Calculated properties

According to harmonic transition-state theory on rev-vdW-DF2, the C$_2$H$_5$* → CH$_3$* + CH$_2$* step on Si-terminated RhSi(011), MnP prototype, with b < a < c (remark: this method missed its lab check on barriers) has a decadic logarithm of the forward rate coefficient in s⁻¹ at 200 °C of -10.2, a decadic logarithm of the forward rate coefficient in s⁻¹ at 300 °C of -6.2, a decadic logarithm of the forward rate coefficient in s⁻¹ at 400 °C of -3.3 and a log10(k$_{rev}$/s⁻¹) at 300 °C, per site at unit coverages of -4.3.

According to RPBE//r2SCAN+rVV10, the removal of one surface atom as H2O(g) on originally adsorbate-free (111) facet of bixbyite In$_2$O$_3$ after an uptake of 3.4 HBr per nm² (1.78 nm² cell) (remark: not checked against measurements; an upper bound) has a lowest removal energy found among the sites, with any ligands supplied by the surface of 0.33 eV.

According to harmonic transition-state theory on RPBE//rev-vdW-DF2, the Rh(CH3)Cl2* fragmentation step giving RhCl2* + CH3* on a RhAl(110) slab with an Al/Rh mixed termination has a decadic logarithm of the forward rate coefficient in s⁻¹ at 200 °C of 3.5, a decadic logarithm of the forward rate coefficient in s⁻¹ at 300 °C of 5.0, a decadic logarithm of the forward rate coefficient in s⁻¹ at 400 °C of 6.1 and a log10(k$_{rev}$/s⁻¹) at 300 °C, per site at unit coverages of 4.0.

According to r2SCAN, O at the (21-31) twin boundary in hcp Ru (most stable interstitial site, one solute atom per 0.93 nm²) (remark: this method missed its lab check) has a segregation energy relative to an interstitial site in bulk Ru (negative = favorable segregation) of -2.07 eV.

At the harmonic transition-state theory on optB88-vdW//rev-vdW-DF2 level, the reaction Ti(cyclo[CCHCHCHCH])* → Ti* + cyclo[CCHCHCHCH]* on Al-terminated γ-TiAl(110) (remark: the same calculation in rev-vdW-DF2 missed its lab check on barriers) shows a decadic logarithm of the forward rate coefficient in s⁻¹ at 200 °C of -9.1, a decadic logarithm of the forward rate coefficient in s⁻¹ at 300 °C of -5.2, a decadic logarithm of the forward rate coefficient in s⁻¹ at 400 °C of -2.5 and a log10(k$_{rev}$/s⁻¹) at 300 °C, per site at unit coverages of 9.8.

At the HSE06 on r2SCAN geometries level, a Zn atom (bonded to 4 O; 2.64 Å from the defect) at interstitial H (charge +1; as a hydroxyl; nearest metals Zn at 2.4 Å, Zn at 2.5 Å, Zn at 2.6 Å, In at 2.8 Å and In at 3.6 Å) in amorphous InGaZnO_x (In/Ga/Zn molar ratio 4/2/3) (remark: such values missed their lab check; a learned potential made the glass; includes a lasting rearrangement of the glass) shows a ⁶⁷Zn quadrupolar coupling constant C_Q of 18.4 MHz.

At the r2SCAN level, vacancy-mediated Ca diffusion on the Al sublattice in aluminum nitride (AlN) (path: the lowest for long-range travel within one plane, charge -4) (remark: the pair may not be bound; not checked against measurements) shows a lowest principal component of the activation elastic dipole tensor, transition state minus the orientation average of the ground state (positive if the crystal expands) of -12.5 eV, a middle principal value of the elastic dipole difference between the transition state and the orientational average of the ground state, positive for expansion of 0.3 eV and a largest principal value of the saddle-point elastic dipole tensor relative to the orientationally averaged ground-state dipole tensor (positive for lattice expansion) of 6.3 eV.

At the rev-vdW-DF2 level, Ni(CH$_3$C(O)CHC(CH$_2$)O) adsorbed on Si-terminated NiSi$_2$(111) (remark: this method missed its lab check) shows a ΔE$_{form}$ (ref. Ni(s), CH$_4$(g), H$_2$O(g), H$_2$(g)) of 3.81 eV.

At the r2SCAN with a full core hole level, an O atom (neighbours Zn at 2.04 Å (which has 4 O), Zn at 2.07 Å (4 O), In at 2.15 Å (5 O), In at 2.21 Å (6 O); 2.74 Å from the defect) at an O vacancy (charge 0; the missing O was bonded to 2 In and 2 Zn; nearest metals Zn at 1.6 Å, In at 2.0 Å, Zn at 2.1 Å, In at 2.3 Å and Zn at 3.4 Å) in amorphous indium zinc oxide with an atomic In:Zn ratio of 1:1 (1 eV broadening, energy scale calibrated to ZnO's measured peak) (remark: not checked against measurements; a learned potential made the glass; it may ionize in a larger cell) shows an O K-edge XANES peak height (absolute cross section, peak 1 of 2) of 0.83 Mb and a σ$_{peak}$ (O K-edge, 2nd of 2 peaks) of 0.97 Mb.

According to r2SCAN+rVV10, oxygen-deficient Mg-doped rutile TiO$_2$ (2 Ti-site Mg and 2 O vacancies in 8 f.u.) (lowest arrangement found, stress-free, space group P1, the ideal rutile cell's axes a ≤ b) (remark: this method missed its lab check; the rutile cell is probably only metastable; undoped rutile TiO2 comes out much too soft) has a soft phonon frequency for polarization along a of 266 cm-1, a soft TO mode frequency for E ∥ b of 131 cm-1, a soft phonon frequency for polarization along c of 435 cm-1, a soft-mode fraction of the ionic dielectric tensor component ε$_{ion}$,aa of 0.10, a relative weight of the soft mode in the phonon part of the permittivity (E ∥ b) of 0.13 and a fractional soft-mode contribution to ε$_{ion}$ along c of 0.16.

According to PBE0-D3(BJ)//ωB97X-D3(BJ), the gas-phase dissociation dmap → (CH3)2NCH2CHCH3 + O (parent molecule: 1-dimethylamino-2-propoxyl radical) (remark: not checked against measurements) has a bond dissociation energy (BDE) at 0 K of 4.08 eV.

According to DD-RSH-CAM, substitutional Y on the B site in h-boron nitride (remark: a charge may not be stable) has a double donor level (2+/+) above E$_v$ of 0.14 eV and a double donor level (2+/+) below E$_c$ of 6.59 eV.